Compound & Theory & Result \\
\hline
the Σ3 (11 11 -4)/(1 1 16)[1-10] asymmetric tilt grain boundary in bcc Mo & r²SCAN & minimum Mo-Mo distance 2.46 Å \\
twin boundary on the (41$\bar{5}$3) plane of WC-type MoP & r²SCAN & minimum Mo-Mo distance 2.82 Å; shortest molybdenum-phosphorus distance 2.36 Å; minimum P-P distance 2.22 Å \\